First-principles data

Compound; Case; Theory; Remark; Thermochemical reaction threshold ΔE(0 K) [eV]
gas-phase dissociative electron attachment e⁻ + Ru(PhEt)(C4H6) → Ru(C4H6)⁻ + PhEt; PhEt: ethylbenzene, ligand: butadiene; B2GP-PLYP-D3(BJ)//ωB97X-D3(BJ); not checked against measurements; 3.21